First-principles data

According to PET-OMat-S (machine-learned potential), orthorhombic Nb3WO8 in Cmmm, #65 (+2% biaxial strain in the (010) plane) has a volume of 12.8 Å³/atom.